DFT results

- Zr2GeC (R3m): HSE06 hybrid DFT E_f -0.91 eV/atom
- Mg3HgS4 (Cmmm): SevenNet-l3i5 (machine-learned potential) lowest optical-branch frequency at the BZ center (negative for an imaginary mode) 56.82 1/cm